| formula | space group | system | method | remark | result | experiment |
|---|---|---|---|---|---|---|
| CeSb5 | C2/m | - | PBEsol | - | atomic volume 26.2 Å^3/atom | - |
| tetragonal Ti2TaSn | P42/mmc | - | TM | - | N(E) within ~0.4 eV of EF 1.390 states/eV per atom | - |
| CoZn13 | C2/m | - | MACE-MPA-0 (machine-learned potential) | - | enthalpy of formation -0.05 eV atom⁻¹ | - |
| Mg2ScNi9 | R-3m | - | MS1 | - | magnetic moment per atom 0.24 μB/atom | - |
| trigonal LiRhSe2 | P-3m1 | - | r2SCAN | - | enthalpy of formation -0.88 eV atom⁻¹ | - |
| orthorhombic SnSiO3 | Cmcm | - | SevenNet-l3i5 (machine-learned potential) | - | lowest zone-centre optic mode frequency (negative when imaginary) 69.87 cm⁻¹ | - |
| YPd | Pm-3m | - | PBEsol | - | atomic volume 20.7 Å^3/atom | - |
| orthorhombic Ti2TaAl3 | Cmmm | - | r2SCAN | - | distance from tantalum to the furthest atom in its first coordination sphere 2.855 Å | - |
| orthorhombic bismuth orthotantalate (BiTaO4) | Pnna | - | LDA | doubtful: it includes the strain energy of another functional's geometry | enthalpy of formation -2.56 eV atom⁻¹ | - |
| hexagonal TiTaAl | P63/mmc | - | WC | - | calculated VBM–CBM gap 0.00 eV | - |
| monoclinic Ag2ZnSiSe2Te2 | C2 | uniaxial [100] strain of +1% | PBEsol | - | atomic volume 26.1 Å^3/atom | - |
| Cd3Hg2ZnTe6 | P3m1 | +2.4% biaxial strain in the (0001) plane, other dimensions held | HSE06 | - | avg. NN distance rNN 2.839 Å; shortest Te–neighbor distance in the first coordination shell 2.696 Å; distance from tellurium to the furthest atom in its first coordination sphere 2.878 Å | - |
| PdPt3In4 | Im-3m | -0.75% uniaxial strain along [110] | r2SCAN | - | N(E) within ~0.2 eV of EF 0.307 states/eV per atom; strain energy 0.328 meV/atom; axial stress under uniaxial loading (tensile positive) -0.707 GPa | - |
| tetragonal TiMnAu6 | P4/mmm | - | r2SCAN | - | calculated density 15.40 g/cm³; avg. NN distance rNN 2.881 Å; unit-cell edge length a 4.074 Å; mean distance between the gold site and the 12 closest atoms 2.904 Å | - |
| hexagonal Cs3Cl2Br | P-6m2 | uniaxial strain ∥ [0001]: +1.6%, transverse dimensions constant | PBEsol | - | lowest zone-centre optic mode frequency (negative when imaginary) 33.04 cm⁻¹; average high-frequency dielectric constant 2.561; static refractive index n(0) averaged over directions 1.600; signed birefringence (nε − nω) 0.038 | - |
| hexagonal TaCo3B2 | P6/mmm | - | PBEsol | - | compression modulus 306 GPa | - |
| rhombohedral Hg2Zn5Se2Te5 | R3m | - | PBEsol | - | enthalpy of formation -0.35 eV atom⁻¹ | - |
| hexagonal close-packed metallic lithium | - | - | PBEsol | - | Debye temperature from elastic constants 345.8 K | Debye temperature 355 K (hcp, calorimetric, low-temperature limit) |
| tetragonal YTiGe | I4/mmm | - | BEEF-vdW | - | N(E) within ~0.2 eV of EF 0.708 states/eV per atom; electron spin polarization in an energy window around EF 5.28 %; maximum spin magnetic moment on a single atom 0.803 μ_B | - |
| monoclinic Mg3Y2LuN3O3 | C2/m | - | HSE06 | - | enthalpy of formation -2.17 eV atom⁻¹ | - |
| tetragonal Sc2Co9Ga | P4/mmm | - | HSE06 | - | magnetic moment per atom 1.17 μB/atom | - |
| Ag3AuSb4Te4 | P1 | Cm order | PBEsol | - | calculated VBM–CBM gap 0.00 eV | - |
| orthorhombic TiV2Mo | Immm | - | MACE-MPA-0 (machine-learned potential) | - | atomic volume 14.9 Å^3/atom | - |
| tetragonal CrCo2CuN | P4/mmm | - | SevenNet-l3i5 (machine-learned potential) | - | single-crystal elastic constant C44 49.53 GPa; Hill-averaged Poisson ratio 0.349; isotropic aggregate VP 6.513 km s⁻¹; transverse acoustic velocity vT in polycrystalline form 3.136 km s⁻¹; Debye temperature from elastic constants 480.0 K | - |
| hexagonal Re2GaC | P63/mmc | under 5 GPa pressure | CHGNet 0.3.0 (machine-learned potential) | - | atomic volume 12.4 Å^3/atom | - |
| CH4N2O | P21212 | at 1 GPa | HSE06+D3(BJ) | - | atomic volume 7.9 Å^3/atom | - |
| trigonal Ta2TiGe3C6 | P3m1 | - | MACE-MPA-0 (machine-learned potential) | - | enthalpy of formation 0.17 eV atom⁻¹ | - |
| orthorhombic Pb5STe4 | Imm2 | - | PBEsol | - | enthalpy of formation -0.38 eV atom⁻¹ | - |
| orthorhombic Co2Pt | Cmcm | up-down-up-down spin configuration | LDA | - | maximum spin magnetic moment on a single atom 0.803 μ_B; energy relative to the state initialized with parallel spins 230.6 meV per Co atom | - |
| S | P3221 | at 1.5 GPa | GLLB-SC | - | me* 0.72 m0 | - |
| tetragonal BaFeO2H | P4/mmm | 120° spiral spin structure | HSE06 | - | magnetic moment per atom 0.00 μB/atom | - |
| orthorhombic CaSiOSe2 | P212121 | - | SevenNet-0 (machine-learned potential) | - | atomic volume 22.6 Å^3/atom | - |